Calculated properties

- In1 P1 in F-43m, No. 216, In substituting for P at the P-core 60° perfect dislocation, Burgers vector 1/2⟨110⟩, line along ⟨110⟩, glide plane (111), core structure: glide set, with a 5/7 ring and a single period, one defect per 16.7 Å of line: DFT (r2SCAN) nearest-neighbour distance of In in the bulk, charge state 0 2.74 Å, Lowdin charge of In, bulk defect in charge state 0 -0.16 e, local magnetic moment of In in the bulk host, charge state 0 (Hirshfeld partitioning) 0.51 μ_B, ΔV_rel (bulk, q = 0) 18.3 Å³
- Mo in Im-3m, In on Mo's site at the 1/2⟨111⟩ 71° mixed dislocation, Burgers vector 1/2⟨111⟩, line along ⟨111⟩, glide plane (110), one defect per 8.1 Å of line: DFT-PBEsol In nearest-neighbour distance in bulk 2.77 Å, Löwdin partial charge of In in bulk material -0.80 e
- single interstitial In atom in a-SiO2, total cell charge +1, mean over cells of the lowest-energy site: DFT (r2SCAN) (remark: this method missed its lab check; a learned potential made the glass) shortest interatomic distance from In 2.76 Å
- Co in P63/mmc, No. 194, In replacing Co at the 1/3⟨11-20⟩(0001) edge dislocation, slip vector 1/3⟨11-20⟩, slip plane (0001), line sense along ⟨1-100⟩, linear defect density 1 per 8.7 Å: RPBE In nearest-neighbour distance in bulk 2.61 Å, Löwdin partial charge of In in bulk material -1.11 e, Hirshfeld magnetic moment of In in the bulk 0.11 μ_B
- an extra In atom in amorphous SiOCN with 11% H, charge 0, mean over cells' lowest sites: DFT (r2SCAN) (remark: this method missed its lab check; the glass is a bond-switching model) shortest interatomic distance from In 2.56 Å
- an extra In atom in amorphous SiO2 with one OH group to six Si, charge 0, mean over cells' lowest sites: DFT (r2SCAN) (remark: this method missed its lab check; the glass is a bond-switching model) shortest interatomic distance from In 1.77 Å
- single In interstitial in borosilicate glass containing four B per 15 Si atoms, total cell charge +3, mean over cells of the lowest-energy site: DFT (r2SCAN) (remark: this method missed its lab check; the glass is a bond-switching model) shortest interatomic distance from In 2.17 Å
- Al1 N1 in P63mc, No. 186, In_Al at a c-type screw threading dislocation, pure screw, b = [0001] along its own line, minimum-energy core found, single defect in a cell 10.0 Å long along the line: DFT (r2SCAN) shortest bond length of In at the dislocation core in the 0 charge state 2.26 Å, Löwdin charge on In at the dislocation core in charge state 0 1.03 e, distance of the lowest-energy site from the dislocation core centre, charge state 0 1.9 Å, excess Voronoi cell volume in the defect-free core at its preferred segregation site (charge state 0) 18.8 %
- single interstitial In atom in a-Si2N2O, total cell charge +1, mean over cells of the lowest-energy site: DFT (r2SCAN) (remark: this method missed its lab check; a learned potential made the glass) shortest interatomic distance from In 2.49 Å
- Rh in Fm-3m, No. 225, In_Rh at the 1/2⟨110⟩ edge dislocation, slip vector 1/2⟨110⟩ on (111), line sense along ⟨112⟩, one defect per 9.3 Å of dislocation length: DFT-PBEsol In nearest-neighbour distance in bulk 2.72 Å, Löwdin partial charge of In in bulk material -0.64 e
- Ga1 N1 in P63mc, No. 186, In substituting for Ga at a mixed (a+c) threading dislocation, 1/3⟨11-23⟩ dislocation on (1-100), line parallel to [0001], energetically preferred core among those found, defect–defect distance along the line 10.4 Å: DFT (r2SCAN) nearest-neighbour distance of In in the bulk, charge state 0 2.11 Å, Lowdin charge of In, bulk defect in charge state 0 0.99 e, ΔV_rel (bulk, q = 0) 7.5 Å³
- W in Im-3m, No. 229, In solute substituting for W at the screw dislocation with Burgers vector 1/2⟨111⟩, 1/2⟨111⟩ dislocation, line along ⟨111⟩, one defect every 8.2 Å along the dislocation: DFT-PBEsol In nearest-neighbour distance in bulk 2.79 Å, Löwdin partial charge of In in bulk material -0.75 e